Calculated properties

With ωB97X-D3(BJ), we obtain for the reactant complex of the gas-phase ligand exchange ScH2Br + BH3 → ScH3 + BH2Br (singlet) a B–Br distance (bond formed in the reaction) of 4.26 angstrom and a Mayer bond order for the boron–bromine bond established in the course of the reaction of 0.00.